{"compound": "glassy InGaZnO4", "system": "O atom (neighbours Ga at 1.81 Å (which has 4 O), In at 2.12 Å (6 O), In at 2.32 Å (6 O)), defect-free, melt-quenched sample 5, broadened by 1 eV, energy scale aligned to the experimental peak of ZnO", "method": "LAK with a full core hole on r2SCAN geometries", "remark": "such values missed their lab check; a learned potential made the glass", "E_onset (O K-edge, σ = 0.25 Mb) [eV]": 531.44, "O K-edge XAS centroid (528–548 eV) [eV]": 538.58, "oxygen K-edge absorption peak energy (1st of 4 peaks) [eV]": 533.4, "O K-edge absorption peak energy (2nd of 4 peaks) [eV]": 537.9, "oxygen K-edge NEXAFS peak position (3rd peak out of 4) [eV]": 542.9, "oxygen K-edge absorption peak energy (4th of 4 peaks) [eV]": 545.1}